Simulation summary

Q: What does mBEEF give for the (11-20) surface of TiCo2Al2 (R3m) (8.2 Å film) (remark: doubtful: the cells may differ in a second way, such as a distortion that only some of them made, so their differences needn't come from the stated change)?
A: The mean density of states in a window of roughly ±0.2 eV centred on E_F is 0.650 states/eV per atom, the DOS spin polarization near E_F is -11.10 % and the maximum local spin moment is 1.381 Bohr magnetons.

Q: What does v2-sregTM give for the (10-10) surface of YbCuBi (P63mc) (4.0 Å film) (remark: 4f levels left out)?
A: The electron affinity (EA) is 3.5 eV.

Q: What does DFT-PBEsol give for the (100) surface of Ta2Ge (Pnma) (6.8 Å film)?
A: The work function Φ is 3.7 eV.

Q: What does DFT-PBEsol give for a neutral Pd vacancy (site 3 of 4) in LaHf2Pd9 (P4/mmm) (24-atom cell)?
A: The mean density of states in a window of roughly ±0.4 eV centred on E_F is 0.133 states/eV per atom.

Task: estimate the hybrid DFT (HSE06) result for rhombohedral NaAcPo₂ (R3̄m).
Answer: calculated band gap 2.0 eV

Task: estimate the DFT-PBEsol result for Al substituting for Si (site 4 of 4) in Nb4IrPd3Si4 (Pm) (1 in 8).
Answer: substitution energy 0.9 eV

Q: What does PET-MAD-S 1.6 (machine-learned potential) give for orthorhombic Sr₃LiPd₃ (Cmcm)?
A: The θ_D from elastic constants is 208.8 K.

Task: estimate the DFT (r2SCAN) result for substitutional hafnium on the tantalum site in tetragonal TiTa₂ (I4/mmm) (1 of 18 replaced).
Answer: a-axis length 3.333 Å, c-axis length 9.660 Å, average distance from the impurity site to the 14 nearest atoms 3.071 Å and per-atom volume change ΔV/V_0 0.873 %